DFT results

rutile GeO2, Ni at the Ge position, charge -2, spin 1, about D2h symmetry, nucleus: Ge with 6 O at 1.81 to 1.96 Å, 3.39 Å from the atom with the most spin, mean of 4 alike; HSE06 (remark: the isotropic part lacks core polarization); principal ⁷³Ge hyperfine value (smallest in size): -0.90 MHz; principal ⁷³Ge hyperfine value (middle in size): -1.01 MHz; principal ⁷³Ge hyperfine value (largest in size): -1.22 MHz